First-principles data

| formula | symmetry | case | functional | remark | isotropic hyperfine parameter a for ¹⁷O [MHz] | oxygen-17 anisotropic hyperfine constant b, defined by A∥ = a + 2b [MHz] | quadrupolar coupling constant χ of oxygen-17 [MHz] | net unpaired spin inside the atomic Voronoi polyhedron [electrons] |
|---|---|---|---|---|---|---|---|---|
| α-quartz SiO2 | P3221 | Ge on Si's site next to interstitial O, charge -1, spin 1/2, about C1 symmetry, nucleus: O with 1 Si at 1.60 Å and 1 Ge at 1.76 Å, 2.65 Å from the atom with the most spin | DD-PBE0 on HSE06 geometries | - | 7.42 | 0.41 | -6.59 | -0.005 |
| monoclinic HfO2 | P21/c | interstitial Ni, charge -1, spin 1/2, about C1 symmetry, nucleus: O with 1 Ni at 1.94 Å and 3 Hf at 2.07 to 2.15 Å, 1.94 Å from the atom with the most spin | DD-PBE0 on HSE06 geometries | this charge is never the stable one | -30.3 | -11.2 | -1.73 | 0.058 |
| α-Al₂O₃ | - | H-vacancy pair (Hᵢ–Vac_O), charge 0, spin 1/2, about C1 symmetry, nucleus: O with 4 Al at 1.80 to 2.02 Å, 2.02 Å from the atom with the most spin | DD-PBE0 on HSE06 geometries | this charge is never the stable one | -131 | -11.0 | 2.10 | 0.082 |